| Crystal | Space group | System | Method | net magnetic moment μ [μB per atom] | expt. |
|---|---|---|---|---|---|
| Fe1 La2 O6 Ti1 | R-3 | +2% biaxial strain in the (0001) plane | PBEsol | 0.40 | - |
| iron monoboride (FeB) | I41/amd | on the lattice of MoB | PBE | 1.14 | unstrained FeB (FeB type, Pnma): saturation moment per atom 0.56 μB (bulk magnetic measurements) |
| Cr1 Mn1 O4 | Cmmm | at 15 GPa | LDA | 0.13 | Mn0.5Cr0.5O2 (alloy, orthorhombically distorted rutile, CaCl2 type, Pnnm) at ambient pressure: saturation moment per atom 0.107 μB |
| Co3 Fe2 Pd3 | P4mm | on the lattice of Fe2Co3Ni3 | PBE | 1.33 | - |
| Fe2 La1 O6 Sc1 | R32 | - | PBE | 0.60 | - |
| Fe3 S1 Se2 | P4/nmm | - | rev-vdW-DF2 | 0.01 | - |
| Co3 Pd1 | C2/m | +1.5% biaxial strain in the (001) plane, other dimensions held | optB88-vdW | 1.35 | - |
| Co1 F4 Pd1 | Cmmm | - | PBE | 0.21 | - |
| Mg2MnSe3 | C2/m | - | PBEsol | 0.00 | - |
| Cu3 Ir2 Ni1 | P-3m1 | - | PBEsol | 0.18 | - |
| Co2 Fe3 Ni1 | P4/mmm | +5.4% shear strain between [100] and [001] | WC | 2.07 | - |
| gaspéite (nickel(II) carbonate) | - | spins ferromagnetic | r²SCAN | 0.40 | - |